| Crystal | Case | Theory | Remark | Result |
|---|---|---|---|---|
| bare Pt(111) | one impact of a neutral 4 eV Xe atom, incident at 45° from the normal, on a line that passes 0.44 Å from Pt at the top and 1.89 Å from Pt at the top, slab at 0 K, depths below the host's highest atom, negative above it | r2SCAN molecular dynamics | one trajectory, not a mean | projectile kinetic energy at 1.3 fs 4.07 eV; projectile kinetic energy at 27.2 fs 4.10 eV; projectile kinetic energy at 53.6 fs 4.12 eV; projectile kinetic energy at 80.1 fs 4.01 eV; projectile kinetic energy at 107.5 fs 3.40 eV; projectile kinetic energy at 137.4 fs 2.46 eV |
| bare W(100) surface | one impact of a neutral 8 eV He atom, perpendicular impact on a slab at 0 K, lateral offsets of 0.53 Å from an uppermost W and 1.73 Å from W lying 1.5 Å below the top, depth positive below the highest host atom | r2SCAN molecular dynamics | one trajectory, not a mean | projectile kinetic energy at 0.7 fs 7.97 eV; projectile kinetic energy at 4 fs 7.91 eV; projectile kinetic energy at 7.3 fs 7.76 eV; projectile kinetic energy at 10.7 fs 6.65 eV; projectile kinetic energy at 13.8 fs 1.13 eV; projectile kinetic energy at 16.5 fs 4.70 eV |